Computed values

beta-Si3N4 in P63/m, C on Si's site next to Ti on Si's site, net spin 0 μB at charge -2 and 1 μB at charge -3, in a metastable form at charge -3 by HISS (remark: the spin is unsure; such values missed their lab check) → reorganisation energy λ for q = -2, starting at the q = -3 equilibrium geometry 0.77 eV, Huang–Rhys factor on the q = -2 potential energy surface, starting from the q = -3 structure 12, effective vibrational quantum ħΩ at charge -2 along the generalized coordinate Q between charge states -2 and -3 53 meV, reorganisation energy λ for q = -3, starting at the q = -2 equilibrium geometry 0.77 eV, Huang–Rhys factor on the q = -3 potential energy surface, starting from the q = -2 structure 12, effective vibrational quantum ħΩ at charge -3 along the generalized coordinate Q between charge states -2 and -3 52 meV
hydrogen interstitial close to the amorphous Al2O3/amorphous SiO2 interface, depth of 4.3 Å in amorphous SiO2 from interface 2, 1 O neighbor(s) in charge state +1, 1 Si neighbor(s) in charge state -1 by HSE06 (remark: one site in one model; its depth differs with its charge) → M_tot (spin) for charge state +1 0.00 Bohr magnetons, distance from the H atom to its nearest bonded neighbor, O, in the +1 charge state 0.968 Å, q_IAO(H), charge state +1 0.46 e
the gas-phase addition WO2Cl2 + HCOOH → WO(HCOO)(OH)Cl2 by transition-state theory with Eckart tunneling on PW6B95-D3(BJ)//ωB97X-D3(BJ) (remark: not checked against measurements; part of the path wasn't followed, so the barrier may be higher; overstated, as the saddle lies below the reactants; may be far slower at low pressure) → log10 of the high-pressure-limit rate constant (cm³ molecule⁻¹ s⁻¹) at 100 °C -11.6, log10 of the high-pressure-limit rate constant (cm³ molecule⁻¹ s⁻¹) at 200 °C -12.4, log10 of the high-pressure-limit rate constant (cm³ molecule⁻¹ s⁻¹) at 300 °C -12.9, log10 of the high-pressure-limit rate constant (cm³ molecule⁻¹ s⁻¹) at 400 °C -13.2
a shorted capacitor of polar (Pca21) Hf0.5Zr0.5O2 (001) between N-ended TiN(111) electrodes, 8 cation planes thick, ordered alloy, rock-salt TiN strained to fit the film, abrupt single-domain model, polarization counted from cubic fluorite by r²SCAN+rVV10 (remark: the same calculation in HSE06 missed its lab check; an electrode reconstructed) → Schottky barrier for electrons Φ_Bn (P away from the contact) 2.75 eV, n-type Schottky barrier with polarisation pointing towards the interface 4.26 eV, Schottky barrier for holes Φ_Bp (P away from the contact) 1.91 eV, p-type SBH (polarization into the interface) 0.39 eV
the reaction Ru(CH3CH(CH2)CH3)Cl(CO)3* → RuCl(CO)3* + CH3CH(CH2)CH3* on Al/Ru-terminated RuAl(110) by r²SCAN+rVV10//rev-vdW-DF2 (remark: this method puts whole depositions too far uphill; a ligand is bound by another atom than usual; the slab's lower magnetic state isn't used) → ΔE_rxn (species adsorbed separately) -0.48 eV
amorphous gallium zinc oxide with an atomic Ga:Zn ratio of 1:5, O atom (bonded to 4 Zn; 3.45 Å from the defect) at interstitial H (charge -1; as a hydroxyl; nearest metals Zn at 2.4 Å, Zn at 2.5 Å, Zn at 2.6 Å, Zn at 2.6 Å and Zn at 2.8 Å) by r2SCAN (remark: such values missed their lab check; a learned potential made the glass; it may ionize in a larger cell; metals trap two of the electrons, and in HSE06 such forms are almost never as stable as charge +1; includes a lasting rearrangement of the glass) → ¹⁷O NMR quadrupolar coupling parameter C_Q -2.52 MHz, electric field gradient asymmetry parameter 0.80
amorphous gallium zinc oxide with an atomic Ga:Zn ratio of 1:1, Zn atom (bonded to 4 O; 3.25 Å from the defect) at an O vacancy holding two H (charge 0; as two H on metals; the missing O was bonded to 1 Ga and 2 Zn; nearest metals Ga at 1.8 Å, Zn at 2.0 Å, Zn at 2.1 Å, Zn at 2.8 Å and Zn at 3.7 Å) by HSE06 on r²SCAN geometries (remark: such values missed their lab check; a learned potential made the glass) → ⁶⁷Zn quadrupolar coupling constant C_Q -24.6 MHz
the reaction H2* + Cl* → HCl* + H* on Si-terminated C54-TiSi2(111) precovered with 10.3 Cl per nm², 1.36 nm² cell by harmonic transition-state theory on optB88-vdW//rev-vdW-DF2 (remark: the same calculation in rev-vdW-DF2 missed its lab check on clean surfaces' barriers; the surface itself rearranges; the layer rearranges into a lower form than its reference; an adsorbed state may be short-lived; the layer has a lower arrangement that the search missed; the barrier may be far too high, as the path may not begin at the reactant's lowest pose; may include a further rebuilding of the surface; a lower path, on which other bonds change too, may exist) → log10 of the forward rate constant in site⁻¹ s⁻¹ at 200 °C and unit coverages -7.7, log10 of the forward rate constant in site⁻¹ s⁻¹ at 300 °C and unit coverages -4.8, log10 of the forward rate constant in site⁻¹ s⁻¹ at 400 °C and unit coverages -2.7, lg(k_rev/s⁻¹) at 300 °C, site-normalised, unit coverages -0.9
amorphous In-Zn oxide (In:Zn = 2:1), O atom (bonded to 2 In and 2 Zn; to 2 In and 1 Zn without the defect; 2.94 Å from the defect) at interstitial H (charge -1; as H on metal; nearest metals Zn at 1.6 Å, Zn at 1.8 Å, Zn at 2.9 Å, In at 2.9 Å and In at 3.1 Å) by HSE06 on r²SCAN geometries (remark: such values missed their lab check; a learned potential made the glass; usually not the lowest form at this charge) → ¹⁷O NMR quadrupolar coupling parameter C_Q 3.83 MHz
interstitial H in the HfO2/Ge(001) interface region, 3.8 Å into the amorphous HfO2 from interface 1, the upper (001) face of Ge against HfO2, bonded to 1 O at charge +1, bonded to 3 Hf at charge -1 by r2SCAN (remark: one site in one model; one charge is only metastable; includes a wider rearrangement of the stack; its rebonding leaves an atom further out short of a bond; the same calculation in HSE06 missed its lab check) → ε(0/-1) − E_VBM, Ge -0.04 eV
clean Cu(110), reaction H2O → OH* + H* (dissociative adsorption), 1.08 nm² simulation cell by transition-state theory on RPBE//r²SCAN+rVV10 (remark: r2SCAN+rVV10 missed its lab check on barriers) → log10(rate/s⁻¹) per free site from the gas at 1 Torr, 100 °C -7.0, log10(rate/s⁻¹) per free site from the gas at 1 Torr, 200 °C -5.0, log10(rate/s⁻¹) per free site from the gas at 1 Torr, 300 °C -3.6, log10(rate/s⁻¹) per free site from the gas at 1 Torr, 400 °C -2.6
cubic zirconium(III) nitride in Fm-3m, Be interstitial defect by r2SCAN (remark: not checked against measurements) → E_sol(Be) vs. bulk Be 4.76 eV
In/anatase TiO2(101) (single adatom, bare surface) by transition-state theory on HSE06//r²SCAN+rVV10 with r²SCAN+rVV10's prefactor (remark: the same calculation in r2SCAN+rVV10 missed its lab check on barriers; the program warned about an electronic state) → surface-diffusion hop rate per path, second-lowest-barrier direction, 25 °C 0.012 s⁻¹, surface-diffusion hop rate per path, second-lowest-barrier direction, 100 °C 9.2 s⁻¹, surface-diffusion hop rate per path, second-lowest-barrier direction, 250 °C 18000 s⁻¹, surface-diffusion hop rate per path, second-lowest-barrier direction, 400 °C 1.2e+06 s⁻¹
Mg at the Σ9 (114)[1-10] symmetric tilt grain boundary in fcc Rh, substituting for Rh, 3.26 solute atoms per nm² by r²SCAN + Landauer transport (remark: this method missed its lab check on pure metals' clean boundaries; may not be converged) → additional specific resistance due to the solute 0.197 fΩ m², resistance-area product 0.607 fΩ m², 1 − T̄ (T̄ = mean electron transmission probability) 59.0 %, Landauer conductance per unit area 0.9719 ×10¹⁵ S/m²
H:Si(100)-2×1 with both atoms of every dimer singly terminated, reaction Si-H* + Al(OMe)3 → Si-Al(OMe)2* + MeOH (ligand exchange on a hydrogen-ended surface), computational cell spanning 1.18 nm^2 by rev-vdW-DF2//r²SCAN+rVV10 (remark: not checked against measurements) → intrinsic activation energy (adsorbed state to transition state) 0.84 eV, relative energy of the TS (separated reactants = 0) 0.25 eV, backward activation energy from the adsorbed product complex 0.82 eV, effective barrier with desorption included (largest climb from any state to a later one along the reaction path) 1.13 eV
hydroxylated (-111) face of monoclinic-phase HfO2 with singly coordinated OH at 2.3 nm⁻² and bridging OH at 2.3 nm⁻², band of the rock of CH3 bonded to C (mixed with the twist of CH2 bonded to C and S; rock of CH2 bonded to C and S; one mode per cell) at the reacting site after the step OH* + EtSH → SEt* + H2O, slab model with a cell area of 1.3 nm² by PBEsol (remark: such values missed their lab check in r2SCAN+rVV10; the product may have lower forms) → wave number (harmonic) 993 cm^-1
monoclinic zirconium(IV) oxide, N–Ti complex (N_O–Ti_Zr), charge 0, spin 1/2, on the O site with 3 Zr at a mean 2.09 Å, about C1 symmetry, nucleus: N with 1 Ti at 1.96 Å and 2 Zr at 2.18 to 2.24 Å, part of the defect and with the most spin by r²SCAN on HSE06 geometries (remark: this charge is never the stable one) → ¹⁴N nuclear quadrupole coupling constant 5.91 MHz, Voronoi atomic spin population ρ 0.833 electrons
clean W(110), band of the C-C stretch of CH bonded to two C and W (mixed with the bend of CH bonded to two C and three W; the lower in wavenumber of 2 such; 2 modes per cell) at the reacting site after the step RuCp2 → Ru(C5H5)* + C5H5*, slab model with a cell area of 1.1 nm² by r²SCAN+rVV10 (remark: the product may have lower forms) → average interatomic distance in the bonds that stretch 1.477 Å, Cartesian interatomic force constant along the bond 19.1 eV/Å², contribution of the assigned motion to the band 36 %
cubic red copper oxide in Pn-3m, Na–H complex (Na_Cu–H_i), charge +1, atom: Na with 4 O at 2.16 to 2.33 Å, 1 H at 2.21 Å and 2 Cu at 2.59 to 2.76 Å, part of the defect by r2SCAN → ground-state partial charge on sodium from Bader analysis 0.84 e
amorphous InGaZnO4 cooled from the melt at 3 K/ps, O atom (neighbours Ga at 1.92 Å (which has 3 O), In at 2.22 Å (6 O), In at 2.24 Å (5 O), In at 2.24 Å (5 O); 2.85 Å from the defect) at an O vacancy holding one H (charge 0; as H on metal; the missing O was bonded to 3 Ga; nearest metals Ga at 1.7 Å, Ga at 1.9 Å, Ga at 2.2 Å, Ga at 3.0 Å and Zn at 3.4 Å) by HSE06 on r²SCAN geometries (remark: not checked against measurements; a learned potential made the glass; this form is never the stable one in HSE06) → ¹⁷O isotropic hfcc -34.8 MHz, oxygen-17 principal hyperfine parameter A of smallest magnitude -25.7 MHz, principal value of A(¹⁷O) with the second-largest magnitude -26.1 MHz, principal ¹⁷O HFCC (largest in magnitude) -52.4 MHz
the second transition state in the aqueous oxidation of the Si-C bond of Si(OH)F2-CH2SiH3 (a cluster model of SiC or SiCO) by HO2⁻, 3 further explicit waters, etchant at 1 mol/L, multistep oxidation; at this point: C-O forms, Si-C breaks and O-O breaks by ωB97M-V/SMD//B3LYP-D4 (remark: probably too high, as this functional overestimates saddles with a long O-O bond) → Wiberg bond index (WBI) for the Si-C bond to the departing group 0.40, IAO net charge q(Si) of the central atom 1.93 e, leaving-carbon IAO charge -0.96 e
InF3 (01-12), reaction In(NMe3)* + NMe3(g) → In(NMe3)2* at a top In atom (originally bonded to 6 F), in-plane supercell area: 1.17 nm2 by RPBE//r²SCAN+rVV10 (remark: not checked against measurements; a state may be metastable) → reaction energy ΔE for taking up the ligand 1.04 eV
β-ZrF4 (-111) surface, ligand transfer F* + Zn(C2H5)2 → C2H5* + ZnF(C2H5), which hands C2H5 to a top Zr atom (originally bonded to 6 F), in-plane supercell area: 1.80 nm2 by transition-state theory on ωB97M-V//r²SCAN+rVV10 (remark: r2SCAN+rVV10 missed its lab check on barriers; a lower path may exist; the products lie above the transition state) → log10 k (k in s⁻¹) at 150 °C, starting from the adsorbed state 5.5, log10 k (k in s⁻¹) at 250 °C, starting from the adsorbed state 6.5, log10 k (k in s⁻¹) at 350 °C, starting from the adsorbed state 7.2
near-interface O interstitial in the o-Hf0.5Zr0.5O2(100)/a-SiO2 stack, 4.8 Å deep in the amorphous SiO2 measured from interface #1, number of Si bonds 2 for charge 0 e and 2 for charge -2 e by HISS (remark: one site in one model; shallow levels aren't counted; the defect moves or rebonds away from this site; its depth differs with its charge) → preferred charge state with E_F at the top of the valence band of orthorhombic Hf0.5Zr0.5O2 0.00 e, stable charge state with the Fermi level at the CBM of orthorhombic Hf0.5Zr0.5O2 -2 e